Relaxed structures from a DFT study of these cases:
- HfCl4 adsorbed on a full inhibitor layer of (dimethylamino)trimethylsilane (bound by SiMe3(NMe2) → SiC5H14N* + H*; 2.7 per nm²) on bare CoSi2(111), ending in a Si-Co-Si trilayer
- the reaction HfCl4 → HfCl3* + Cl* at a full inhibitor layer of (dimethylamino)trimethylsilane (bound by SiMe3(NMe2) → SiC5H14N* + H*; 2.7 per nm²) on bare CoSi2(111), ending in a Si-Co-Si trilayer
- the reaction HfCl4 → HfCl3* + Cl* at a full inhibitor layer of (dimethylamino)trimethylsilane (bound by SiMe3(NMe2) → SiC5H14N* + H*; 2.7 per nm²), less one molecule per cell, on bare CoSi2(111), ending in a Si-Co-Si trilayer

They can include metastable forms and reference structures, such as a clean host or a free molecule. Learned potentials proposed many of the starting structures, and made any amorphous part.

A slab (C10Cl4Co27H30HfN2Si56), relaxed in r2SCAN+rVV10 with the first 27 atoms held:
130
Lattice="11.2586 0 0 -5.6293 9.7502 0 0 0 27.5" pbc="T T F"
Si 0 0 6
Si 3.753 0 6
Si 7.506 0 6
Si -1.876 3.25 6
Si 1.876 3.25 6
Si 5.629 3.25 6
Si -3.753 6.5 6
Si 0 6.5 6
Si 3.753 6.5 6
Co 0 2.167 6.766
Co 3.753 2.167 6.766
Co 7.506 2.167 6.766
Co -1.876 5.417 6.766
Co 1.876 5.417 6.766
Co 5.629 5.417 6.766
Co -3.753 8.667 6.766
Co 0 8.667 6.766
Co 3.753 8.667 6.766
Si 1.876 1.083 7.532
Si 5.629 1.083 7.532
Si 9.382 1.083 7.532
Si 0 4.333 7.532
Si 3.753 4.333 7.532
Si 7.506 4.333 7.532
Si -1.876 7.583 7.532
Si 1.876 7.583 7.532
Si 5.629 7.583 7.532
Si -0.002 2.166 9.014
Si 3.729 2.164 9.044
Si 7.537 2.172 9.045
Si -1.868 5.41 9.028
Si 1.883 5.413 9.041
Si 5.633 5.442 9.05
Si -3.778 8.668 9.032
Si -0.006 8.654 9.042
Si 3.768 8.669 9.033
Co 5.634 1.075 9.823
Co 0.006 4.323 9.825
Co -1.9 7.571 9.839
Co 1.888 7.584 9.838
Co 1.848 1.076 9.857
Co 9.41 1.079 9.858
Co 3.758 4.335 9.865
Co 7.528 4.358 9.851
Co 5.63 7.596 9.898
Si 3.743 0.001 10.531
Si 5.648 3.248 10.49
Si 0.003 6.488 10.521
Si 7.522 0.004 10.609
Si -1.863 3.25 10.627
Si 1.873 3.25 10.614
Si -3.761 6.513 10.673
Si 3.748 6.497 10.65
Si 5.626 9.747 10.676
Si 1.839 1.095 12.134
Si 5.644 1.132 12.122
Si 9.396 1.081 12.129
Si 0.022 4.346 12.101
Si 7.542 4.368 12.126
Si -1.899 7.588 12.114
Si 1.896 7.588 12.124
Si 3.638 4.303 12.178
Si 5.59 7.588 12.178
Co 5.638 3.311 12.739
Co 3.752 0.039 12.799
Co 0.01 6.534 12.782
Co 7.519 0.023 12.911
Co 1.822 3.223 12.946
Co -1.863 3.258 12.935
Co -3.723 6.548 13.041
Co 3.696 6.489 13.013
Co 5.62 9.73 13.223
Si 5.57 5.396 13.447
Si 0 8.705 13.373
Si 7.485 2.196 13.512
Si -1.797 5.409 13.472
Si -3.684 8.748 13.504
Si -0.041 2.175 13.587
Si 3.821 2.204 13.634
Si 3.693 8.676 13.597
Si 1.802 5.418 13.766
H 1.341 2.827 14.381
H 3.365 6.263 14.481
Cl 6.69 6.031 15.193
H 0.192 4.788 15.491
H 5.033 0.156 15.56
C 3.867 2.447 15.613
C 1.253 5.069 15.646
H 1.299 7.817 15.552
H 3.679 3.519 15.7
Hf 5.623 9.639 15.789
H 1.778 4.157 15.93
H 2.963 1.913 15.95
H -0.265 7.22 16.154
N 5.028 2.094 16.356
H 7.926 3.645 16.355
C 0.806 7.321 16.399
C 5.251 0.67 16.505
N 1.441 6.049 16.678
Cl -3.598 8.98 16.741
H 6.295 0.474 16.759
Cl -0.376 1.969 16.764
H 4.552 5.154 16.85
Cl 4.035 8.296 16.835
H 8.034 2.066 17.127
H 4.609 0.216 17.271
C 7.656 3.084 17.252
H 0.899 7.987 17.257
Si 5.826 3.07 17.588
C 5.109 4.794 17.716
H 2.66 3.512 17.892
H 5.918 5.509 17.891
H -1.113 4.887 18.039
H 8.191 3.521 18.101
Si 1.249 5.549 18.359
H 4.44 4.846 18.576
H 1.155 3.091 18.7
C 1.949 3.837 18.653
H -1.03 6.52 18.706
C -0.583 5.524 18.754
C 5.572 2.219 19.24
H 6.083 1.255 19.293
H 3.183 6.808 19.283
H 1.729 7.802 19.349
H 4.512 2.052 19.445
C 2.107 6.784 19.466
H 2.473 3.821 19.612
H -0.77 5.123 19.754
H 5.971 2.845 20.044
H 1.947 6.498 20.509

A slab (C10Cl4Co27H30HfN2Si56), relaxed in r2SCAN+rVV10 with the first 27 atoms held:
130
Lattice="11.2586 0 0 -5.6293 9.7502 0 0 0 27.5" pbc="T T F"
Si 0 0 6
Si 3.753 0 6
Si 7.506 0 6
Si -1.876 3.25 6
Si 1.876 3.25 6
Si 5.629 3.25 6
Si -3.753 6.5 6
Si 0 6.5 6
Si 3.753 6.5 6
Co 0 2.167 6.766
Co 3.753 2.167 6.766
Co 7.506 2.167 6.766
Co -1.876 5.417 6.766
Co 1.876 5.417 6.766
Co 5.629 5.417 6.766
Co -3.753 8.667 6.766
Co 0 8.667 6.766
Co 3.753 8.667 6.766
Si 1.876 1.083 7.532
Si 5.629 1.083 7.532
Si 9.382 1.083 7.532
Si 0 4.333 7.532
Si 3.753 4.333 7.532
Si 7.506 4.333 7.532
Si -1.876 7.583 7.532
Si 1.876 7.583 7.532
Si 5.629 7.583 7.532
Si -0.004 2.17 9.014
Si 3.724 2.161 9.044
Si 7.538 2.176 9.044
Si -1.864 5.408 9.023
Si 1.88 5.41 9.043
Si -0.013 8.649 9.042
Si -3.775 8.669 9.03
Si 3.765 8.667 9.03
Si 5.634 5.441 9.05
Co 5.63 1.074 9.821
Co 0.006 4.322 9.835
Co -1.905 7.56 9.845
Co 1.878 7.583 9.834
Co 1.844 1.078 9.858
Co 9.409 1.079 9.851
Co 3.759 4.324 9.872
Co 7.533 4.363 9.851
Co 5.636 7.599 9.89
Si 5.655 3.247 10.477
Si -0.001 6.488 10.536
Si -1.89 9.745 10.521
Si 7.52 0.001 10.6
Si -1.868 3.247 10.631
Si 1.87 3.247 10.625
Si 3.747 6.496 10.621
Si 11.251 0.001 10.678
Si 7.493 6.51 10.685
Si 1.821 1.091 12.142
Si 5.636 1.123 12.123
Si 9.391 1.085 12.12
Si 0.011 4.338 12.112
Si 7.531 4.367 12.126
Si -1.918 7.589 12.124
Si 1.883 7.587 12.119
Si 3.626 4.315 12.205
Si 5.612 7.614 12.163
Co 5.626 3.296 12.723
Co 3.737 0.039 12.783
Co -0.013 6.529 12.804
Co 7.515 0.017 12.895
Co -1.873 3.258 12.945
Co 3.72 6.506 12.933
Co 1.808 3.217 12.957
Co -3.733 6.543 13.079
Co 5.614 9.73 13.21
Si 5.555 5.388 13.421
Si -0.019 8.716 13.362
Si 7.477 2.196 13.488
Si -1.813 5.399 13.483
Si -3.69 8.754 13.535
Si -0.05 2.168 13.596
Si 3.686 8.669 13.606
Si 3.815 2.199 13.655
Si 1.797 5.43 13.678
H 1.31 2.851 14.407
H 3.736 7.077 14.371
Cl 6.612 5.949 15.223
H 5.77 0.564 15.329
H 0.182 7.78 15.311
C 3.819 2.474 15.597
H 3.582 3.538 15.676
C 1.774 5.379 15.691
H 1.894 7.961 15.704
Hf 5.464 9.615 15.803
H 2.926 1.913 15.93
H 2.845 5.574 15.852
H 1.574 4.34 15.953
C 0.952 7.61 16.13
C 5.422 0.821 16.339
N 4.988 2.198 16.393
H -1.839 4.565 16.441
N 0.986 6.246 16.503
H 4.63 0.107 16.607
H -2.133 6.3 16.622
Cl -0.939 1.849 16.741
Cl -3.702 9.237 16.8
H 6.273 0.672 17.007
Cl 4.202 8.057 17.021
H 0.67 8.25 16.961
C -1.79 5.4 17.143
H 5.016 5.26 17.237
H 7.567 3.177 17.651
Si -0.077 5.707 17.806
H 1.041 3.459 17.94
H 3.454 4.72 17.855
Si 5.138 2.893 17.999
C 4.533 4.651 18.001
H -2.498 5.205 17.953
C 6.944 2.819 18.473
C 0.698 4.227 18.634
H 7.279 1.812 18.73
H -0.802 7.933 18.688
H 3.06 1.891 18.932
H 4.756 5.11 18.968
C -0.192 7.1 19.047
C 4.116 1.899 19.217
H 1.549 4.541 19.241
H 4.45 0.859 19.272
H 7.134 3.454 19.343
H -0.03 3.752 19.297
H 0.791 7.484 19.328
H -0.672 6.72 19.953
H 4.183 2.318 20.225

A slab (C10Co27H30N2Si56), relaxed in r2SCAN+rVV10 with the first 27 atoms held:
125
Lattice="11.2586 0 0 -5.6293 9.7502 0 0 0 27.5" pbc="T T F"
Si 0 0 6
Si 3.753 0 6
Si 7.506 0 6
Si -1.876 3.25 6
Si 1.876 3.25 6
Si 5.629 3.25 6
Si -3.753 6.5 6
Si 0 6.5 6
Si 3.753 6.5 6
Co 0 2.167 6.766
Co 3.753 2.167 6.766
Co 7.506 2.167 6.766
Co -1.876 5.417 6.766
Co 1.876 5.417 6.766
Co 5.629 5.417 6.766
Co -3.753 8.667 6.766
Co 0 8.667 6.766
Co 3.753 8.667 6.766
Si 1.876 1.083 7.532
Si 5.629 1.083 7.532
Si 9.382 1.083 7.532
Si 0 4.333 7.532
Si 3.753 4.333 7.532
Si 7.506 4.333 7.532
Si -1.876 7.583 7.532
Si 1.876 7.583 7.532
Si 5.629 7.583 7.532
Si 0 2.165 9.032
Si 3.745 2.17 9.045
Si 7.515 2.17 9.04
Si -1.865 5.42 9.034
Si 1.88 5.416 9.047
Si 5.633 5.426 9.045
Si -3.769 8.667 9.039
Si 0.006 8.663 9.045
Si 3.756 8.669 9.031
Co 1.871 1.079 9.846
Co 5.631 1.079 9.848
Co 9.386 1.083 9.838
Co 0.004 4.331 9.842
Co 7.529 4.343 9.827
Co -1.882 7.584 9.838
Co 5.619 7.587 9.849
Co 3.756 4.339 9.861
Co 1.888 7.581 9.857
Si 3.748 0.001 10.589
Si 7.514 -0.001 10.628
Si -1.869 3.248 10.632
Si 1.882 3.252 10.618
Si 5.641 3.259 10.554
Si 0.003 6.496 10.569
Si 7.497 6.503 10.623
Si 5.625 9.748 10.648
Si 3.752 6.491 10.66
Si 1.866 1.075 12.132
Si 9.366 1.097 12.102
Si 0.008 4.321 12.14
Si 7.534 4.34 12.106
Si -1.895 7.576 12.122
Si 5.618 7.597 12.128
Si 5.632 1.097 12.15
Si 3.699 4.347 12.2
Si 1.899 7.572 12.156
Co 5.641 3.277 12.809
Co -0.007 6.495 12.845
Co 7.514 0.004 12.935
Co 1.854 3.223 12.926
Co -1.868 3.251 12.944
Co -3.758 6.509 12.93
Co -1.887 9.749 12.874
Co 11.241 0.006 12.961
Co 3.753 6.513 13.008
Si 0.004 8.661 13.441
Si 7.485 2.193 13.541
Si -1.889 5.417 13.535
Si 5.657 5.409 13.499
Si -3.779 8.662 13.538
Si -0.035 2.144 13.568
Si 3.8 2.174 13.619
Si 3.754 8.705 13.597
Si 1.829 5.417 13.711
H 1.321 2.814 14.353
H 3.777 7.201 14.441
C 3.784 2.295 15.618
H -1.328 9.393 15.635
C 1.822 5.204 15.716
H 1.175 7.943 15.72
H 3.907 3.37 15.763
H 2.747 2.021 15.863
H 1.574 4.154 15.857
H 2.893 5.339 15.935
H 6.418 4.224 16.047
H -0.849 3.398 16.281
N 4.71 1.56 16.397
H 8.127 1.75 16.415
H -2.386 5.981 16.36
C 4.329 0.187 16.598
N 1.026 6.011 16.568
C 1.43 7.391 16.641
H 2.516 7.482 16.785
H 3.323 0.102 17.036
H 7.418 0.288 17.076
C 6.116 4.06 17.085
H -1.684 7.425 17.066
C -1.865 6.363 17.241
C 7.554 1.355 17.258
C -0.524 3.613 17.303
H 5.205 4.635 17.271
H -0.591 9.43 17.252
Si 5.927 2.248 17.46
H 0.366 3.016 17.517
H 0.937 7.89 17.477
Si -0.277 5.437 17.581
H 6.901 4.478 17.721
H -1.318 3.265 17.97
H -2.546 6.285 18.094
H 8.164 1.462 18.16
C 5.344 2.019 19.227
H 4.373 2.495 19.387
C 0.195 5.751 19.368
H 5.244 0.963 19.491
H 1.133 5.254 19.625
H 0.311 6.815 19.585
H 6.055 2.463 19.929
H -0.583 5.37 20.037
